{"compound": "aluminum nitride", "system": "complex of substitutional Ge on the Al site and substitutional Hf on the Al site (Ge_Al–Hf_Al), charge -1, spin 1/2, about Cs symmetry, nucleus: Al with 4 N at 1.86 to 1.90 Å, 3.33 Å from the atom with the most spin, mean of 2 alike", "method": "HSE06", "remark": "the isotropic part lacks core polarization", "²⁷Al Fermi contact coupling A_iso [MHz]": 25.3, "axial part b of the aluminum-27 hyperfine interaction (A∥ = A_iso + 2b) [MHz]": 1.49}
{"compound": "monoclinic HfO2", "space_group": "P21/c", "system": "Nb on Hf's site next to Si on Hf's site, in its lowest form at each charge", "method": "HSE06", "remark": "the supercell may bias an open shell's anisotropy; not checked against measurements", "gradient of formation energy against tensile biaxial strain, (001) plane, charge -1, p-type limit (EF at VBM) [meV/%]": 212, "dE^f/dε under [100] uniaxial tension, charge state -1, EF = EV [meV/%]": 1}
{"compound": "elementary step CCHCHCHC* → CHCHC* + CHC* over Al/Cu-terminated CuAl₂(101) (θ phase)", "method": "rev-vdW-DF2", "remark": "not checked against measurements", "reaction energy relative to isolated adsorbed species, without coadsorbate interactions [eV]": 0.50}
{"compound": "gallium-doped Hf₀.₇₅Zr₀.₂₅O₂ in the polar Pca2_1 phase, Ga on 6.25% of cation sites with compensating V_O on 1.56% of O sites", "system": "zero stress, single Hf₂₃Zr₇Ga₂O₆₃ SQS, homogeneous polarization switching via Pbcm, O ions crossing the cation planes", "method": "r2SCAN+rVV10", "anion switching displacement relative to the cations (mean) [Å]": 0.737, "effective charge per anion over the polarization reversal path [e]": -2.03}
{"compound": "clean (111) facet of bixbyite-structured In₂O₃", "system": "C atom (bonded to 3 H and C; 1.5 Å above the adsorbate-free surface's top heavy atom) of intact adsorbed Hf(NEtMe)4, at a coverage of 0.56/nm²", "method": "HSE06 ΔSCF on r2SCAN+rVV10 geometries", "remark": "not checked against measurements", "C 1s binding energy shift relative to C bonded to 3 H and one C in gas-phase Hf(NEtMe)4 [eV]": 0.36}
{"compound": "a-InGaZnO (In:Ga:Zn = 2:3:1)", "system": "Ga atom (neighbours O at 1.84, 1.88 and 1.88 Å; H at 1.54 Å; nearest metal Ga at 2.96 Å; 1.54 Å from the defect) at an O vacancy holding one H (charge -1; as H on metal; the missing O was bonded to 1 In and 2 Ga; nearest metals Ga at 1.7 Å, In at 1.8 Å, Ga at 2.1 Å, Ga at 3.0 Å and Ga at 3.5 Å)", "method": "r²SCAN", "remark": "such values missed their lab check; a learned potential made the glass; the structure isn't a minimum in HSE06; metals trap two of the electrons, and in HSE06 such forms are almost never as stable as charge +1; includes a lasting rearrangement of the glass", "⁷¹Ga quadrupole coupling C_Q (eQV_zz/h) [MHz]": 24.5, "ηQ": 0.69}
{"compound": "SiO2 on Si3N4", "system": "O atom (bonded to 3 Si at 1.76 to 1.83 Å; 4.3 Å from the defect's centre; 1.6 Å into the amorphous SiO2 from the interface) at an O vacancy (charge +2; 0.2 Å into the amorphous SiO2 from the interface) in a stack", "method": "PBEsol ΔSCF on HSE06 geometries", "remark": "atoms' shifts narrowly missed their lab check; one small model of the interface; the defect has rebonded away from its first site", "ΔBE (O 1s, same atom, with defect minus without) [eV]": 2.56, "initial-state component of the O 1s CLS vs. the same atom in the defect-free cell [eV]": 3.00, "core-hole screening contribution to the O 1s shift with respect to the same atom in the absence of the defect [eV]": -0.44}
{"compound": "theta-aluminum oxide", "system": "interstitial Ni (Niᵢ), lowest-energy structure on the migration pathway", "method": "HSE06", "remark": "a rival form or path lies close; not checked against measurements", "relaxation volume in charge state +2 with the Fermi level at the valence band maximum [Å³]": 12.3, "relaxation volume of the defect with charge +2, electron chemical potential at the CBM [Å³]": 26.8}
{"compound": "reaction Ti(cyclo[CCHCHCHCH])Cl3* → TiCl3* + cyclo[CCHCHCHCH]* on Si-terminated C49-TiSi2(021) (axes a < c < b)", "method": "rev-vdW-DF2", "remark": "this method missed its lab check; the saddle has no imaginary mode on a rigid slab; a much lower path may exist; DFT didn't follow the whole path", "forward barrier Ea,fwd, referenced to the adsorbed reactant [eV]": 1.20}
{"compound": "4H-SiC", "space_group": "P63mc", "system": "Be on C's site, 4H polytype, charge -1, spin 1/2, on the quasi-cubic site of C, about Cs symmetry, nucleus: Si with 3 C at 1.90 to 1.91 Å and 1 Be at 1.97 Å, 1.97 Å from the atom with the most spin, mean of 2 alike", "method": "HSE06", "remark": "the isotropic part lacks core polarization", "isotropic HFCC of ²⁹Si [MHz]": 25.6, "A_dip(²⁹Si) (A∥ = A_iso + 2A_dip) [MHz]": 0.75}
{"compound": "amorphous In-Ga-Zn oxide (In:Ga:Zn = 1:2:1)", "system": "Ga atom (with a share of the trapped electrons; neighbours O at 1.88, 1.89 and 1.92 Å; nearest metal Zn at 2.35 Å; 3.81 Å from the defect) at interstitial H (charge -1; as a hydroxyl; nearest metals Ga at 2.2 Å, Zn at 2.4 Å, Zn at 2.5 Å, Ga at 2.5 Å and Zn at 2.6 Å)", "method": "HSE06 ΔSCF on r2SCAN geometries", "remark": "not checked against measurements; a learned potential made the glass; metals trap two of the electrons, and in HSE06 such forms are almost never as stable as charge +1; includes a lasting rearrangement of the glass; without the cell's charged background, about 0.2 eV higher per unit of positive charge", "gallium 2p core-level binding energy minus its mean value in the film without defects [eV]": -1.23}
{"compound": "GaMe3 adsorbed on fluorinated MgO(111), with 13.1 bridging F per nm²", "system": "intact molecule, surface coverage 1.09 nm^-2", "method": "HSE06-D3//r2SCAN+rVV10", "remark": "not checked against measurements", "E_slab+ads − E_slab − E_ads,free [eV]": -0.60}
{"compound": "gaseous ZrCl2(OtBu)", "system": "name: (tert-butoxo)dichlorozirconium", "method": "binary-encounter-Bethe (BEB) theory on G0W0 levels//ωB97X-D3(BJ)", "remark": "not checked against measurements", "maximum total electron ionization cross section σ_max [Å²]": 24.6, "E(σ_max) for electron-impact ionization [eV]": 72}
{"compound": "rock salt lead(II) selenide", "system": "substitutional Al on the Pb site (Al_Pb)", "method": "DD-RSH-CAM", "closest aluminum–selenium distance, charge state +1 [Å]": 2.42, "Al off-site displacement, q = +1 [Å]": 0.66}
{"compound": "one F atom on free-standing graphene with a divacancy whose 4 rim atoms each carry one H", "system": "at the transition state for passing through", "method": "r2SCAN+rVV10", "remark": "the highest hop lies on one face, not in the crossing; within the noise", "3rd highest guest harmonic frequency in the rigid-membrane approximation [cm^-1]": 66}
{"compound": "SiO₂/Si₀.₅Ge₀.₅(001) stack with the Si₀.₅Ge₀.₅ coherently strained to silicon", "system": "O atom (bonded to 2 Si at 1.62 Å with an angle of 128°; 2.5 Å from the defect's centre; 3.6 Å into the amorphous SiO2 from the interface) at interstitial H (charge 0; spin moment 1 μB; 1.8 Å into the amorphous SiO2 from the interface) in a stack", "method": "PBEsol ΔSCF on HSE06 geometries", "remark": "atoms' shifts narrowly missed their lab check; one small model of the interface; the alloy is an ordered stand-in; the mean of any spin-split line", "O 1s core-level shift with respect to the mean binding energy in the interior of a-SiO₂ without the defect [eV]": -0.43}
{"compound": "unmodified gold (111)", "system": "ordered monolayer of the carboxylic acid C12H24O2 (R-COOH → RCOO* + ½ H2, R = undecyl), coverage 4.58 molecules nm⁻², 1 per surface cell", "method": "rev-vdW-DF2", "remark": "this kind of calculation missed its lab check; without the herringbone reconstruction", "monolayer thickness (top atom of the uncoated surface to top atom of the molecules, excluding H) [Å]": 14.4}
{"compound": "germanium-doped Zn₂SnO₄ (P₄₁₂₂) with Ge substituting on 3.12% of Zn sites (7.7×10²⁰ cm⁻³)", "system": "uncharged dopants in a regular array, each next to 6 oxygen atoms, r2SCAN lattice as before doping, point symmetry 2 at the dopant, SOC ignored", "method": "TASK on r2SCAN geometries", "remark": "not checked against measurements; another form is close in energy, and other methods may prefer it", "energy shift upon doping of the lowest component of the split valence band maximum [eV]": -0.480, "weight of the lowest split VBM level in the spectral function [%]": 7, "energy of the second-lowest VBM-derived level in the doped crystal relative to the undoped VBM [eV]": 0.001, "VBM spectral weight (second split component from the bottom) [%]": 80}
{"compound": "(2×1)-reconstructed Si(100) surface with one Cl per dimer atom, of which 0.8 per nm² are then replaced with F", "system": "recoil ejection of SiF from the surface, whole SiF group kicked along the outward surface normal, 3 Si–Si bonds to the surface, group's Si atom 1.95 Å below the topmost atom, 1.18 nm² cell, 0 K", "method": "r2SCAN molecular dynamics", "remark": "this method missed its lab check on differences between elements' cohesive energies; the threshold for a recoil of one of its atoms alone could be quite different", "minimum recoil energy for ejection [eV]": 7.97, "threshold recoil energy normalized to the frozen-atom removal energy": 1.28}
{"compound": "Al₂O₃ on the As-terminated In₀.₅Ga₀.₅As(001) surface", "system": "As atom (bonded to 1 Ga at 2.45 Å, 1 Al at 2.59 Å and 1 In at 2.67 Å; 2.3 Å from the defect's centre; 0.8 Å into the In0.5Ga0.5As from the interface) at an As dangling bond (backed by one Al, one Ga and one In) with added OH (charge -2; 0.1 Å into the In0.5Ga0.5As from the interface) in a stack", "method": "HSE06", "remark": "one small model of the interface; the alloy is an ordered stand-in; the passivant doesn't stay bonded at the defect; the defect has rebonded away from its first site", "q_IAO(As) in the ground state [e]": -0.34}
{"compound": "InAl3P4", "space_group": "P-43m", "system": "interstitial Si, an ordered alloy, with the pure elements as reservoirs", "method": "HSE06", "remark": "a lower state may be missing; the guest may have taken a host atom's site; not checked against measurements", "formation energy in the +4 charge state with the Fermi level at the valence band maximum [eV]": 0.17, "formation energy in the 0 charge state with the Fermi level at the valence band maximum [eV]": 3.92}
{"compound": "OH⁻-mediated Al–P bond scission in the AlP model cluster AlCl₂(H₂O)-PH₂ in water", "system": "microsolvated with 3 more H2O, 1 mol/L etchant, alternative to the lowest pathway located, hydrolysis", "method": "ωB97M-V/C-PCM//B3LYP-D4", "remark": "this method missed its lab check; the metal has fewer neighbors than in many solids, so may react far more easily than its film; the metal may hold too few waters; ωB97M-V's barriers on metals are below measured ones", "Gibbs free energy of activation ΔG‡ at 25 °C for the greatest climb from the reactants or any previously reached minimum [kJ mol⁻¹]": 46.1}
{"compound": "H₂* on PF₃-precovered Ru(0001), 2.9 PF₃ nm⁻²", "system": "A = 1.02 nm²", "method": "RPBE//rev-vdW-DF2", "remark": "the same calculation in rev-vdW-DF2 missed its lab check on clean surfaces; it may split as it lands", "ΔΔE_ads vs. clean surface (positive = weaker binding) [eV]": 0.00}
{"compound": "chlorine substituting for oxygen in amorphous InGaZnO₄ with a low density of 5.24 g/cm³", "system": "O site originally coordinated by two Ga at 1.84 and 1.84 Å and one Zn at 2.04 Å", "method": "HSE06 (relaxed in HSE06)", "remark": "a learned potential made the glass; not checked against measurements; one site in one model", "Fermi level, counted upwards from the conduction band minimum, at which the ion takes two electrons and parts into a neutral O vacancy and a distant ion (charge +1) [eV]": 0.09}
{"compound": "activated complex in the gas-phase protolytic reaction between SiHCl₂I and HI that yields SiHClI₂ and HCl", "system": "singlet-state reaction", "method": "ωB97X-D3(BJ)", "magnitude of ν_imag [cm^-1]": 320, "total Hirshfeld charge of the reactant 1 fragment [e]": 0.07}
{"compound": "the second intermediate in the aqueous cleavage of the Si-N bond of SiF3-NHBH2 (a cluster model of SiBN) by H3PO4", "system": "3 further explicit waters, etchant at 1 mol/L, associative path; at this point: adduct", "method": "B3LYP-D4/C-PCM", "silicon–nitrogen separation along the bond to the leaving group [Å]": 2.042, "silicon–oxygen distance in the new bond [Å]": 1.649, "bond angle between the newly attached and departing groups [°]": 85}
{"compound": "surface reaction HCOOH* → HCO* + OH* on Mo(321) precovered with 2.4 (Cp)/nm²", "system": "A = 1.67 nm²", "method": "rev-vdW-DF2", "remark": "this method missed its lab check on clean surfaces' barriers; the layer has a lower arrangement that the search missed; the clean surface's cell may differ in width", "transition-state destabilization relative to the clean surface, both energies referenced to the gas (positive = less stable) [eV]": 0.03}
{"compound": "polar orthorhombic (Pca21) ZrO2 with Ti on 12.5% of the cation sites", "system": "clamped to the polar phase's (111) plane at -2% biaxial strain, in its own lowest orientation, one quasi-random Zr28Ti4O64 cell", "method": "HSE06 on r2SCAN+rVV10 geometries", "remark": "not checked against measurements", "shift of the highest occupied level from its position in the polar Pca2_1 film, using anion alignment [eV]": 0.00, "conduction-band-minimum shift from the polar Pca21 film's value, anion-aligned [eV]": 0.00}
{"compound": "Ti(CH3CH(CH2)O)(CH3CH(CH3)O)3 adsorbed on Si/Ti-terminated Ti5Si3(0001)", "method": "optB88-vdW//rev-vdW-DF2", "remark": "the same calculation in rev-vdW-DF2 missed its lab check; the program warned about an electronic state", "formation energy w.r.t. Ti(s) + CH₄(g) + H₂O(g) + H₂(g) [eV]": -0.04}
{"compound": "Ge4Se3S", "space_group": "P-1", "system": "interstitial Co, an ordered alloy", "method": "DD-RSH-CAM", "remark": "a lower state may be missing; a less sure level; less sure for a partly filled d or f shell; a charge may not be stable; this method missed its lab check", "trap level Et − Ev (+2/+1) [eV]": 1.05, "trap depth Ec − Et (+2/+1) [eV]": 0.36}
{"compound": "monoclinic gallium(III) oxide", "system": "substitutional Os on the Ga site (Os_Ga), charge +1, spin 1, on the Ga site with 6 O at a mean 2.00 Å, about Cs symmetry, nucleus: O with 2 Ga at 1.86 to 1.97 Å and 1 Os at 1.99 Å, 1.99 Å from the atom with the most spin, mean of 2 alike", "method": "r2SCAN on HSE06 geometries", "¹⁷O nuclear quadrupole coupling e²Qq/h [MHz]": 4.63, "atomic spin population (Voronoi partitioning) [electrons]": 0.088}
{"compound": "otherwise H-passivated C(111) diamond surface", "system": "reaction H(g) + NH2* → NH* + H2(g) (abstraction by a radical) at a surface C atom, H on an adjacent C, 0.88 nm² surface cell", "method": "HSE06-D3(BJ)//r2SCAN+rVV10 with a CCSD(T) cluster correction", "remark": "not checked against measurements", "energy of adsorption before reaction, with negative values for bound states [eV]": 0.01, "reaction energy after desorption of the gaseous product, relative to the separated reactants [eV]": -0.15, "reaction energy from separated reactants to adsorbed products, before desorption [eV]": -0.21, "energy needed to release the adsorbed product into the gas phase [eV]": 0.06}